Computed values

* LaAgO<sub>2</sub> (R-3m), free holes: r2SCAN + spin-orbit coupling highest power factor over relaxation time (300 K) 30 ×10¹⁰ W/(m K² s), highest power factor over relaxation time (600 K) 55 ×10¹⁰ W/(m K² s), highest power factor over relaxation time (900 K) 71 ×10¹⁰ W/(m K² s)
* LiBiO<sub>2</sub> (Ibam), free holes: r2SCAN + spin-orbit coupling highest power factor over relaxation time (300 K) 13 ×10¹⁰ W/(m K² s), highest power factor over relaxation time (600 K) 20 ×10¹⁰ W/(m K² s), highest power factor over relaxation time (900 K) 23 ×10¹⁰ W/(m K² s)